First-principles data

rev-vdW-DF2 run on reaction 3 MoO2Cl2(g) + SiCl4(g) + 11 H2(g) → Mo3Si(s) + 10 HCl(g) + 6 H2O(g) (remark: this method missed its lab check, putting depositions too far uphill) finished: ZPE-uncorrected reaction energy (electronic energies only) = 3.23 eV, reaction Gibbs energy at 200 °C with all gaseous species at partial pressures of 1 bar = 3.11 eV, reaction Gibbs energy at 300 °C with all gaseous species at partial pressures of 1 bar = 2.85 eV, reaction Gibbs energy at 400 °C with all gaseous species at partial pressures of 1 bar = 2.62 eV
RPBE//rev-vdW-DF2 run on reaction Ru(PhEt)(chd)(g) + 1/9 (CH3)3CNH2(g) → Ru(s) + 43/9 CH3CCH(g) + 1/9 HCN(g), PhEt: ethylbenzene, chd: 1,3-cyclohexadiene (remark: this method missed its lab check, putting depositions too far uphill) finished: ZPE-uncorrected reaction energy (electronic energies only) = 6.85 eV, reaction Gibbs energy at 200 °C with all gaseous species at partial pressures of 1 bar = 2.83 eV, reaction Gibbs energy at 300 °C with all gaseous species at partial pressures of 1 bar = 2.08 eV, reaction Gibbs energy at 400 °C with all gaseous species at partial pressures of 1 bar = 1.34 eV
optB88-vdW//rev-vdW-DF2 run on net ALD reaction TaCl5(g) + 13/2 SiHCl3(g) → TaSi2(s) + 13/2 HCl(g) + 9/2 SiCl4(g) (remark: this method missed its lab check, putting depositions too far uphill) finished: ZPE-uncorrected reaction energy (electronic energies only) = 4.49 eV, reaction Gibbs energy at 200 °C with all gaseous species at partial pressures of 1 bar = 2.70 eV, reaction Gibbs energy at 300 °C with all gaseous species at partial pressures of 1 bar = 2.35 eV, reaction Gibbs energy at 400 °C with all gaseous species at partial pressures of 1 bar = 2.00 eV
RPBE//rev-vdW-DF2 run on reaction Ti(N(CH3)2)3Cp(g) + 2 SiCl4(g) + 5 H2(g) → TiSi2(s) + 3 CH3NCH2(g) + 5/2 C2H4(g) + 8 HCl(g) (remark: this method missed its lab check, putting depositions too far uphill) finished: ZPE-uncorrected reaction energy (electronic energies only) = 8.13 eV, reaction Gibbs energy at 200 °C with all gaseous species at partial pressures of 1 bar = 3.43 eV, reaction Gibbs energy at 300 °C with all gaseous species at partial pressures of 1 bar = 2.49 eV, reaction Gibbs energy at 400 °C with all gaseous species at partial pressures of 1 bar = 1.56 eV
rev-vdW-DF2 run on IrAl deposition via IrH(PF3)4(g) + AlH(CH3)2(g) → IrAl(s) + 4 PF3(g) + 2 CH4(g) (remark: this method missed its lab check, putting depositions too far uphill) finished: ZPE-uncorrected reaction energy (electronic energies only) = -1.64 eV, reaction Gibbs energy at 200 °C with all gaseous species at partial pressures of 1 bar = -4.30 eV, reaction Gibbs energy at 300 °C with all gaseous species at partial pressures of 1 bar = -4.83 eV, reaction Gibbs energy at 400 °C with all gaseous species at partial pressures of 1 bar = -5.34 eV
r²SCAN+rVV10//rev-vdW-DF2 run on reaction 2 Co(acac)3(g) + 9 Al(CH3)3(g) → Co2Al9(s) + 1/2 CH3CHCH2(g) + 27/2 C2H4(g) + 12 CO(g) + 33/2 CH4(g), acac: acetylacetonate (remark: this method missed its lab check, putting depositions too far uphill) finished: ZPE-uncorrected reaction energy (electronic energies only) = 15.65 eV, reaction Gibbs energy at 200 °C with all gaseous species at partial pressures of 1 bar = -5.55 eV, reaction Gibbs energy at 300 °C with all gaseous species at partial pressures of 1 bar = -9.62 eV, reaction Gibbs energy at 400 °C with all gaseous species at partial pressures of 1 bar = -13.60 eV
optB88-vdW//rev-vdW-DF2 run on reaction Rh(C2H4)2(acac)(g) + 3/2 N2H4(g) → Rh(s) + 2 C2H4(g) + 3 HCN(g) + 2 CO(g) + 5 H2(g), acac: acetylacetonate (remark: this method missed its lab check, putting depositions too far uphill) finished: ZPE-uncorrected reaction energy (electronic energies only) = 6.52 eV, reaction Gibbs energy at 200 °C with all gaseous species at partial pressures of 1 bar = -1.49 eV, reaction Gibbs energy at 300 °C with all gaseous species at partial pressures of 1 bar = -2.84 eV, reaction Gibbs energy at 400 °C with all gaseous species at partial pressures of 1 bar = -4.20 eV
r²SCAN+rVV10//rev-vdW-DF2 run on the reaction Ir(C2H4)2Cp(g) + 25/2 O3(g) → Ir(s) + 2 C2H4(g) + 5 CO2(g) + 25/2 O2(g) + 5/2 H2O(g) (remark: this method missed its lab check, putting depositions too far uphill) finished: ZPE-uncorrected reaction energy (electronic energies only) = -48.69 eV, reaction Gibbs energy at 200 °C with all gaseous species at partial pressures of 1 bar = -54.49 eV, reaction Gibbs energy at 300 °C with all gaseous species at partial pressures of 1 bar = -55.73 eV, reaction Gibbs energy at 400 °C with all gaseous species at partial pressures of 1 bar = -56.94 eV
optB88-vdW//rev-vdW-DF2 run on reaction 11/3 CoAl(s) + Co(CO)3(NO)(g) → 4/3 Al2O3(s) + AlN(s) + 14/3 Co(s) + 3 C(s) (remark: this method missed its lab check, putting depositions too far uphill) finished: ZPE-uncorrected reaction energy (electronic energies only) = -16.10 eV, reaction Gibbs energy at 200 °C with all gaseous species at partial pressures of 1 bar = -14.33 eV, reaction Gibbs energy at 300 °C with all gaseous species at partial pressures of 1 bar = -13.97 eV, reaction Gibbs energy at 400 °C with all gaseous species at partial pressures of 1 bar = -13.61 eV
rev-vdW-DF2 run on reaction Ti(CH3CH(CH3)O)4(g) + 5 Al(CH3)3(g) → TiAl(s) + 4 Al(CH3CH(CH3)O)(CH3)2(g) + 7/3 CH3CCH(g) + 35/6 H2(g) (remark: this method missed its lab check, putting depositions too far uphill) finished: ZPE-uncorrected reaction energy (electronic energies only) = 6.58 eV, reaction Gibbs energy at 200 °C with all gaseous species at partial pressures of 1 bar = 2.29 eV, reaction Gibbs energy at 300 °C with all gaseous species at partial pressures of 1 bar = 1.59 eV, reaction Gibbs energy at 400 °C with all gaseous species at partial pressures of 1 bar = 0.89 eV
RPBE//rev-vdW-DF2 run on reaction TiBr4(g) + 3/2 SiH3Cl(g) → TiSi(s) + 1/2 SiHCl3(g) + 4 HBr(g) (remark: this method missed its lab check, putting depositions too far uphill) finished: ZPE-uncorrected reaction energy (electronic energies only) = 3.22 eV, reaction Gibbs energy at 200 °C with all gaseous species at partial pressures of 1 bar = 2.03 eV, reaction Gibbs energy at 300 °C with all gaseous species at partial pressures of 1 bar = 1.80 eV, reaction Gibbs energy at 400 °C with all gaseous species at partial pressures of 1 bar = 1.57 eV
RPBE//rev-vdW-DF2 run on reaction 2 Ni(CH2CHCH2)Cp(g) + SiCl4(g) + 8/5 H2(g) → Ni2Si(s) + 16/5 CpH(g) + 4 HCl(g) (remark: this method missed its lab check, putting depositions too far uphill) finished: ZPE-uncorrected reaction energy (electronic energies only) = 0.73 eV, reaction Gibbs energy at 200 °C with all gaseous species at partial pressures of 1 bar = -1.24 eV, reaction Gibbs energy at 300 °C with all gaseous species at partial pressures of 1 bar = -1.62 eV, reaction Gibbs energy at 400 °C with all gaseous species at partial pressures of 1 bar = -2.00 eV
RPBE//rev-vdW-DF2 run on the reaction Rh(s) + O2(g) → RhO2(s) (remark: not checked against measurements) finished: ZPE-uncorrected reaction energy (electronic energies only) = -1.83 eV, reaction Gibbs energy at 200 °C with all gaseous species at partial pressures of 1 bar = -0.85 eV, reaction Gibbs energy at 300 °C with all gaseous species at partial pressures of 1 bar = -0.65 eV, reaction Gibbs energy at 400 °C with all gaseous species at partial pressures of 1 bar = -0.46 eV
r²SCAN+rVV10//rev-vdW-DF2 run on reaction Mo(C6H6)(CO)3(g) + 3/2 O2(g) → Mo(s) + C6H6(g) + 3 CO2(g) (remark: this method missed its lab check, putting depositions too far uphill) finished: ZPE-uncorrected reaction energy (electronic energies only) = -7.23 eV, reaction Gibbs energy at 200 °C with all gaseous species at partial pressures of 1 bar = -7.94 eV, reaction Gibbs energy at 300 °C with all gaseous species at partial pressures of 1 bar = -8.10 eV, reaction Gibbs energy at 400 °C with all gaseous species at partial pressures of 1 bar = -8.25 eV
r²SCAN+rVV10//rev-vdW-DF2 run on the reaction 3 Rh(Me-amd)(CO)2(g) + 4/3 Si3H8(g) → Rh3Si4(s) + 3/2 CH3CHNCH3(g) + 3/2 CH3NCCH2(g) + 3 HCN(g) + 6 CO(g) + 25/3 H2(g), Me-amd: N,N'-dimethylacetamidinate (remark: this method missed its lab check, putting depositions too far uphill) finished: ZPE-uncorrected reaction energy (electronic energies only) = 6.31 eV, reaction Gibbs energy at 200 °C with all gaseous species at partial pressures of 1 bar = -5.12 eV, reaction Gibbs energy at 300 °C with all gaseous species at partial pressures of 1 bar = -7.16 eV, reaction Gibbs energy at 400 °C with all gaseous species at partial pressures of 1 bar = -9.21 eV
optB88-vdW//rev-vdW-DF2 run on reaction 2 [IrCl3]2(g) + 18 SiH2I2(g) → Ir4Si5(s) + 9 SiI4(g) + 4 SiHCl3(g) + 16 H2(g) (remark: this method missed its lab check, putting depositions too far uphill) finished: ZPE-uncorrected reaction energy (electronic energies only) = -22.99 eV, reaction Gibbs energy at 200 °C with all gaseous species at partial pressures of 1 bar = -26.24 eV, reaction Gibbs energy at 300 °C with all gaseous species at partial pressures of 1 bar = -26.81 eV, reaction Gibbs energy at 400 °C with all gaseous species at partial pressures of 1 bar = -27.42 eV
optB88-vdW//rev-vdW-DF2 run on reaction Co(Me-amd)2(g) → Co(s) + 2 CH3CN(g) + 2 HCN(g) + H2(g) + 2 CH4(g), Me-amd: N,N'-dimethylacetamidinate (remark: this method missed its lab check, putting depositions too far uphill) finished: ZPE-uncorrected reaction energy (electronic energies only) = 2.43 eV, reaction Gibbs energy at 200 °C with all gaseous species at partial pressures of 1 bar = -2.26 eV, reaction Gibbs energy at 300 °C with all gaseous species at partial pressures of 1 bar = -3.09 eV, reaction Gibbs energy at 400 °C with all gaseous species at partial pressures of 1 bar = -3.93 eV
rev-vdW-DF2 run on reaction Mo((CH3)3CN)2(N(CH3)2)2(g) + 2/3 Si3H8(g) → MoSi2(s) + (CH3)3CNH2(g) + CH3C(CH2)CH3(g) + 2 CH3NCH2(g) + 19/6 H2(g) + 1/2 N2(g) (remark: this method missed its lab check, putting depositions too far uphill) finished: ZPE-uncorrected reaction energy (electronic energies only) = 0.51 eV, reaction Gibbs energy at 200 °C with all gaseous species at partial pressures of 1 bar = -3.68 eV, reaction Gibbs energy at 300 °C with all gaseous species at partial pressures of 1 bar = -4.46 eV, reaction Gibbs energy at 400 °C with all gaseous species at partial pressures of 1 bar = -5.23 eV
RPBE//rev-vdW-DF2 run on reaction Ni(CH2CHCH2)Cp(g) + Si2H6(g) → NiSi2(s) + CpH(g) + CH3CHCH2(g) + 2 H2(g) (remark: this method missed its lab check, putting depositions too far uphill) finished: ZPE-uncorrected reaction energy (electronic energies only) = -2.17 eV, reaction Gibbs energy at 200 °C with all gaseous species at partial pressures of 1 bar = -3.20 eV, reaction Gibbs energy at 300 °C with all gaseous species at partial pressures of 1 bar = -3.43 eV, reaction Gibbs energy at 400 °C with all gaseous species at partial pressures of 1 bar = -3.65 eV
r²SCAN+rVV10//rev-vdW-DF2 run on reaction Pt(CH3)2(cod)(g) + SiH3CH3(g) → PtSi(s) + 11/2 C2H2(g) + 13/2 H2(g), cod: 1,5-cyclooctadiene (remark: this method missed its lab check, putting depositions too far uphill) finished: ZPE-uncorrected reaction energy (electronic energies only) = 14.16 eV, reaction Gibbs energy at 200 °C with all gaseous species at partial pressures of 1 bar = 5.81 eV, reaction Gibbs energy at 300 °C with all gaseous species at partial pressures of 1 bar = 4.39 eV, reaction Gibbs energy at 400 °C with all gaseous species at partial pressures of 1 bar = 2.95 eV
optB88-vdW//rev-vdW-DF2 run on the reaction Sc(acac)3(g) + 6 Al(CH3)3(g) → Al3Sc(s) + 3 Al(acac)(CH3)2(g) + 4 CH3CCH(g) + 10 H2(g), acac: acetylacetonate (remark: this method missed its lab check, putting depositions too far uphill) finished: ZPE-uncorrected reaction energy (electronic energies only) = 9.70 eV, reaction Gibbs energy at 200 °C with all gaseous species at partial pressures of 1 bar = 3.30 eV, reaction Gibbs energy at 300 °C with all gaseous species at partial pressures of 1 bar = 2.30 eV, reaction Gibbs energy at 400 °C with all gaseous species at partial pressures of 1 bar = 1.28 eV
RPBE//rev-vdW-DF2 run on the reaction 10/3 IrAl(s) + Ir(Me-amd)(CO)2(g) → 2/3 Al2O3(s) + 2 AlN(s) + 13/3 Ir(s) + 15/4 C(s) + 9/4 CH4(g), Me-amd: N,N'-dimethylacetamidinate (remark: this method missed its lab check, putting depositions too far uphill) finished: ZPE-uncorrected reaction energy (electronic energies only) = -6.48 eV, reaction Gibbs energy at 200 °C with all gaseous species at partial pressures of 1 bar = -6.45 eV, reaction Gibbs energy at 300 °C with all gaseous species at partial pressures of 1 bar = -6.41 eV, reaction Gibbs energy at 400 °C with all gaseous species at partial pressures of 1 bar = -6.37 eV
optB88-vdW//rev-vdW-DF2 run on the reaction 27 Mo(s) + Mo(PhMe)2(g) → 14 Mo2C(s) + 8 H2(g) (remark: this method missed its lab check, putting depositions too far uphill) finished: ZPE-uncorrected reaction energy (electronic energies only) = -7.85 eV, reaction Gibbs energy at 200 °C with all gaseous species at partial pressures of 1 bar = -13.78 eV, reaction Gibbs energy at 300 °C with all gaseous species at partial pressures of 1 bar = -14.58 eV, reaction Gibbs energy at 400 °C with all gaseous species at partial pressures of 1 bar = -15.42 eV
RPBE//rev-vdW-DF2 run on the reaction [Al(N(CH3)2)3]2(g) + Cu(P(CH3)3)Cp(g) → CuAl(s) + AlCp(g) + P(CH3)3(g) + 6 CH3NCH2(g) + 3 H2(g) (remark: this method missed its lab check, putting depositions too far uphill) finished: ZPE-uncorrected reaction energy (electronic energies only) = 7.79 eV, reaction Gibbs energy at 200 °C with all gaseous species at partial pressures of 1 bar = -0.03 eV, reaction Gibbs energy at 300 °C with all gaseous species at partial pressures of 1 bar = -1.41 eV, reaction Gibbs energy at 400 °C with all gaseous species at partial pressures of 1 bar = -2.78 eV